First-principles data

- Pu$_2$Pt$_2$In (P4/mbm): r2SCAN elastic tensor component C$_{11}$ 137 GPa, elastic tensor component C$_{12}$ 81.9 GPa, elastic tensor component C$_{13}$ 83.7 GPa, elastic tensor component C$_{33}$ 132 GPa, elastic tensor component C$_{44}$ 45.4 GPa, elastic tensor component C$_{66}$ 42.6 GPa